Computed values

Calculations on MoOCl₄ + CH₃OH → MoO(CH₃O)Cl₃ + HCl (gas-phase protonolysis) with ωB97X-D3(BJ) yield a Mo-Cl distance (reacting bond in the first reactant) of 2.27 Å, a Mo-Cl Mayer bond order (reacting bond in the first reactant) of 1.09, a Hirshfeld charge on the Mo in the first reactant of 0.82 e, a H-O distance (reacting bond in the second reactant) of 0.96 Å and a H-O Mayer bond order (reacting bond in the second reactant) of 0.98.